Computed values

hexagonal close-packed Al, -0.8% biaxial strain in the (0001) plane
functional: PBE
strain normal to the (0001) plane: 0.160 %

Ni3Mn3AsP2 [P-6, No. 174], -2.4% biaxial strain in the (0001) plane
functional: PBEsol
strain normal to the (0001) plane: 2.614 %